Calculated properties

When cubic Zr6Sc2C7 (Fm-3m, no. 225) is calculated with DFT (r2SCAN), the incompressibility is 192 GPa.
We ran DFT (r2SCAN) on L12 PbPt3 (Pm-3m, no. 221) and found that its incompressibility is 192 GPa.
We ran r2SCAN+U on orthorhombic CoNi3O4 (Cmmm, no. 65) and found that its incompressibility is 208 GPa.
When Bi2ZnSnO8 (C2/c) is calculated with DFT (r2SCAN), the incompressibility is 152 GPa.
We ran DFT (r2SCAN) on triclinic Mn4Y3CaSrNaK2O16 (P-1, no. 2) and found that its incompressibility is 120 GPa.
When Cs2ZnBe2Te4 (Ibam) is calculated with r2SCAN+rVV10, the incompressibility is 25 GPa.
We ran DFT (r2SCAN) on orthorhombic IrNi2 (Immm, no. 71) and found that its incompressibility is 251 GPa.
We ran DFT (r2SCAN) on rhombohedral Ta15Ag3Li6O44 (R-3, no. 148) and found that its incompressibility is 164 GPa.